According to r2SCAN meta-GGA, a Ga atom (bonded to 4 O; 3.58 Å from the defect) at an O vacancy (charge +2; the missing O was bonded to 3 In; nearest metals In at 2.3 Å, In at 2.6 Å, In at 2.7 Å, Ga at 2.8 Å and Ga at 3.1 Å) in a-InGaZnO4 obtained at a quenching rate of 3 K ps⁻¹ (remark: such values missed their lab check; a learned potential made the glass) has a C_Q(⁷¹Ga) of -13.8 MHz and a quadrupolar asymmetry of 0.54.